Calculated properties

[r2SCAN+rVV10] a free-standing (010) film of 6 cation layers cut from antipolar orthorhombic (Pbca) Hf0.5Zr0.5O2, indexed on a 10.0 × 5.2 × 5.1 Å cell, Hf and Zr in alternate planes, with 5 H2O taken up on each face per 51 Å² cell (remark: not checked against measurements; some molecules are loosely bound and turn easily; sensitive to the arrangement of H): mean bond length of O bound to 3 cations (at the face with the higher vacuum level) = 2.12 Å, mean Bader charge of O bound to 3 cations (at the face with the higher vacuum level) = -1.33 e, mean bond length of OH bound to 1 cation (at the face with the higher vacuum level) = 2.10 Å, mean Bader charge of OH bound to 1 cation (at the face with the higher vacuum level) = -0.69 e, mean bond length of OH bound to 2 cations (at the face with the higher vacuum level) = 2.15 Å, mean Bader charge of OH bound to 2 cations (at the face with the higher vacuum level) = -0.67 e
[r2SCAN+rVV10] a free-standing (111) film of 2 cation layers cut from polar orthorhombic (Pca21) HfO2, polar axis c, with 4 × (O replaced by 2 F) on each face per 45 Å² cell, faces named by its polarization as cut (remark: not checked against measurements; the film left that phase as it relaxed, and what it became depends on the search; the phase may yet survive in DFT): mean bond length of O bound to 3 cations (at the polarization's negative face) = 2.08 Å, mean Bader charge of O bound to 3 cations (at the polarization's negative face) = -1.25 e, mean bond length of O bound to 4 cations (at the polarization's negative face) = 2.24 Å, mean Bader charge of O bound to 4 cations (at the polarization's negative face) = -1.31 e
[r2SCAN+rVV10] Pca2_1 ZrO₂ (101) slab in vacuum (8 cation layers), polar axis: c, adsorbate: O as peroxide, atoms added per face per cell: 3, cell area: 37 Å² (remark: not checked against measurements): mean bond length of O bound to 3 cations (at the polarization's positive face) = 2.09 Å, mean Bader charge of O bound to 3 cations (at the polarization's positive face) = -1.29 e, mean bond length of peroxide O bound to 2 cations (at the polarization's positive face) = 2.24 Å, mean Bader charge of peroxide O bound to 2 cations (at the polarization's positive face) = -0.68 e